{"formula": "Sr₃Mg₂", "sg": "P4/mbm", "xc": "DFT (r2SCAN)", "shortest Mg–Mg bond length [Å]": 3.18, "minimum Sr–Mg interatomic distance [Å]": 3.68}
{"formula": "BaAu₁₀Sn", "sg": "Pmmm", "xc": "DFT (r2SCAN)", "shortest Au–Au bond length [Å]": 2.78, "minimum Au–Sn interatomic distance [Å]": 2.94, "minimum Ba–Au interatomic distance [Å]": 3.35}